Computed values

When Au$_{2}$AgNiIn$_{2}$ (C2) (+3% biaxial strain in the (010) plane) is calculated with hybrid DFT (HSE06) (remark: doubtful: it relaxed to a cell whose proportions differ from the given one's by over 8%; without LO-TO splitting), the ω$_{max}$(Γ) is 205 cm-1. When Ca$_{5}$SSe$_{4}$ (Immm) is calculated with DFT (r2SCAN) (remark: without LO-TO splitting), the ω$_{max}$(Γ) is 269 cm-1. We ran PBEsol+D3(BJ) on AgLi$_{4}$NBr$_{2}$ (R-3m) (remark: without LO-TO splitting) and found that its ω$_{max}$(Γ) is 696 cm-1. When LiPbF$_{3}$ (R3m) is calculated with PET-MAD-S 1.6 (machine-learned potential) (remark: without LO-TO splitting), the ω$_{max}$(Γ) is 416 cm-1.